First-principles data

We ran HSE06 on r2SCAN geometries on an H atom (no metal; nearest O at 2.59 and 3.43 Å; H at 0.747 Å) at an O vacancy with two H 3.0 Å away (charge +1; as H2; the missing O was bonded to 1 Ga and 2 Zn; the metals nearest to the vacant site are Ga at 1.8 Å, Zn at 2.6 Å, Zn at 2.8 Å, In at 3.1 Å and Ga at 3.7 Å) in low-density a-InGaZnO₄ model with ρ = 4.75 g·cm⁻³ (remark: a learned potential made the glass; the structure isn't a minimum in HSE06; this form is never the stable one in HSE06) and found that its net s spin on the atom (in its PAW sphere) is 0.001 electrons.